According to r2SCAN, the O₇P₂Th (101̄) surface (P2₁) has a surface formation energy of 0.66 J m⁻².
At the r2SCAN level, the Li₂PdSn (111) surface (F4̄3m) shows a surface formation energy of 0.79 J m⁻².